DFT results

| Compound | Case | Functional | Remark | Core-level In 3d binding-energy shift (relative to its element's mean in the defect-free film) [eV] |
|---|---|---|---|---|
| InGaZnO4 (amorphous, low density, 4.75 g/cm³) | In atom (with a share of the trapped electrons; neighbours O at 2.24, 2.25, 2.44 and 2.63 Å; nearest metal Ga at 3.15 Å; 3.74 Å from the defect) at an O vacancy holding one H (charge -1; as H on metal; the missing O was bonded to 2 In and 1 Ga; nearest metals Ga at 1.7 Å, In at 2.6 Å, Ga at 3.2 Å, Zn at 3.3 Å and In at 3.5 Å) | r2SCAN ΔSCF | not checked against measurements; a learned potential made the glass; it may ionize in a larger cell; metals trap two of the electrons, and in HSE06 such forms are almost never as stable as charge +1; without the cell's charged background, about 0.2 eV higher per unit of positive charge | -1.32 |